Simulation summary

formula & symmetry & method & remark & total magnetic moment per atom [μ_B/atom] \\
\hline
UAlSi & I41md & r²SCAN & - & 0.0 \\
NaSrOsTcO6 & P21 & r²SCAN & - & 0.0 \\
Cs2NiPdF6 & Fm-3m & r2SCAN+U & - & 0.0 \\
Rh2Pt6B & P63/mmc & r²SCAN & - & 0.1 \\
Na2DyScSe4 & R-3m & r2SCAN+rVV10 & 4f moments left out & 0.0 \\
Be2 Co3 Ir1 Ti2 & Pn$\bar{3}$m & r²SCAN & the magnetic order is undecided & 0.0 \\
K2NiF4-type Ca$_{2}$GeO$_{4}$ & I4/mmm & r²SCAN & - & 0.0 \\
Cs1 O4 Sr1 Ta1 & P4/nmm & r²SCAN & - & 0.0 \\
SbF3 & Ama2 & r2SCAN+D3 & - & 0.0 \\
La1 Ni1 O4 Sr1 & Cmcm & r²SCAN & - & 0.0 \\
Rb4N5(N3)I2 & Pmm2 & r2SCAN+rVV10 & - & 0.0 \\
Ba2 Mn1 O5 Tl1 & Ima2 & r2SCAN+U & - & 0.0 \\
Au1 Cl3 Rb1 & C2/m & r2SCAN+rVV10 & - & 0.0 \\
B1 Ce1 N1 Ni1 & P4/nmm & GGA-PBE & - & 0.0 \\
Fe6 Li1 N2 Pd1 & P4/mmm & r²SCAN & the magnetic order is undecided & 0.0 \\
Cu5O2(AsO4)2 & P-1 & r²SCAN & - & 0.0 \\